DFT results

Within rev-vdW-DF2 with spin-orbit coupling, an antiparallel WS2-on-MoS2 heterobilayer with AbA CbC stacking (bottom-up stacking notation, uppercase anions, strained into a commensurate 1×1 cell, clamped-ion calculation with symmetric dual-gate doping and 300 K carriers) (remark: not checked against measurements) is found to have an electronic free energy relative to AbA BaB stacking with 3×10¹³ holes per cm² of 18.13 meV per unit cell, an electronic free energy relative to AbA BaB stacking with 1×10¹³ holes per cm² of 18.07 meV per unit cell, an electronic free energy relative to AbA BaB stacking with 0.3×10¹³ holes per cm² of 18.00 meV per unit cell, an electronic free energy relative to AbA BaB stacking with no carriers of 17.97 meV per unit cell, an electronic free energy relative to AbA BaB stacking with 0.3×10¹³ electrons per cm² of 18.00 meV per unit cell and an electronic free energy relative to AbA BaB stacking with 1×10¹³ electrons per cm² of 18.15 meV per unit cell.